Computed values

[r2SCAN] Al5Ag5Ca2 (Amm2): avg. Bader vol. (Ca) = 15.8 Å3, avg. Bader vol. (Ag) = 28.2 Å3, avg. Bader vol. (Al) = 14.1 Å3
[r2SCAN] CaY2ScAs4 (P2/m): avg. Bader vol. (Ca) = 13.3 Å3, avg. Bader vol. (Y) = 15.6 Å3, avg. Bader vol. (Sc) = 11.8 Å3, avg. Bader vol. (As) = 33.9 Å3
[r2SCAN] RhPd6Pt12 (R-3): avg. Bader vol. (Rh) = 14.0 Å3, avg. Bader vol. (Pd) = 14.1 Å3, avg. Bader vol. (Pt) = 15.7 Å3
[r2SCAN] Ag4PdSc5 (P4/mmm): avg. Bader vol. (Sc) = 11.9 Å3, avg. Bader vol. (Pd) = 26.4 Å3, avg. Bader vol. (Ag) = 27.3 Å3
[r²SCAN+rVV10] InScMgCl6 (P-31c): avg. Bader vol. (Mg) = 5.5 Å3, avg. Bader vol. (Sc) = 9.6 Å3, avg. Bader vol. (In) = 31.2 Å3, avg. Bader vol. (Cl) = 32.5 Å3
[r2SCAN] YGa2Al (P4/mmm): avg. Bader vol. (Y) = 15.3 Å3, avg. Bader vol. (Ga) = 21.4 Å3, avg. Bader vol. (Al) = 18.1 Å3
[r2SCAN] Al2NiEr (Cmcm): avg. Bader vol. (Er) = 16.4 Å3, avg. Bader vol. (Ni) = 26.2 Å3, avg. Bader vol. (Al) = 13.1 Å3
[r²SCAN+rVV10] C6H10N20O6 (P-1): avg. Bader vol. (C) = 5.3 Å3, avg. Bader vol. (H) = 2.8 Å3, avg. Bader vol. (O) = 15.2 Å3, avg. Bader vol. (N) = 12.3 Å3